DFT results

Q: What does DFT-r2SCAN give for one S atom captured by the C monovacancy in Mo2C (space group Pbcn) (S next to 6 Mo)?
A: The nearest S–Mo separation is 2.26 Å and the d(S–V_C) with the vacancy at the nearest ideal C site is 0.03 Å.

Q: What does DFT-r2SCAN give for a S_i center in MoN (space group Pnma) (most stable site, S takes a site of N and pushes that atom out, S next to 6 Mo and 7 N, host N displaced off the lattice sites)?
A: The nearest S–Mo separation is 2.33 Å, the nearest S–N separation is 2.74 Å and the d(S–V_N) with the vacancy at the nearest ideal N site is 0.03 Å.

Task: estimate the DFT-r2SCAN result for interstitial S at the 52.2° Σ75 asymmetric GB in bcc Mo with (3 -4 0)/(2 -11 10) planes (site ranked 85 of 93 from the most stable by a learned potential, 0.67 solute atoms per nm²) (remark: the solute changed the boundary's structure).
Answer: shortest S-Mo contact 2.47 Å, Bader charge q_B of the S impurity -1.07 e and Voronoi atomic volume at the sulfur solute 15.3 Å^3